Calculated properties

1. rutile GeO2(110) slab (P4_2/mnm, no. 136), 6.3 Å thin film: r²SCAN electron affinity 5.8 eV
2. rutile SnO2(100) slab (P4_2/mnm, no. 136), 11.9 Å thin film: PW91 electron affinity 6.6 eV [expt.: SnO2 (P42/mnm): electron affinity 4.9 eV]
3. In6AsP2Sb3 (P31m), (10-10) surface, 6.7 Å film: GGA-PBE electron affinity 4.2 eV
4. TaNSe(010) slab (P2_1/c, no. 14), 11.5 Å thin film: GGA-PBEsol electron affinity 5.9 eV
5. SnGeS2 (Pmc2_1, no. 26), two-dimensional (2D) nanosheet, 2 monolayers: rev-vdW-DF2 (remark: doubtful) electron affinity 3.3 eV
6. thenardite (Na2SO4), (001) slab, 6.2 Å thin film: HSE06@PBE electron affinity 1.9 eV
7. β-Ag2Se(100) slab, 4.5 Å thin film: HSEsol electron affinity 4.0 eV
8. corundum-type Ti2O3 (R-3c), (0001) surface, 6.9 Å film: r²SCAN electron affinity 3.3 eV